Formula; Symmetry; System; Method; Remark; Substitution energy [eV]
NbZrHfN3; P-6m2, no. 187; Sn atom occupying a Hf lattice site (SnHf), sublattice concentration 1/8; r²SCAN; doubtful; 6.34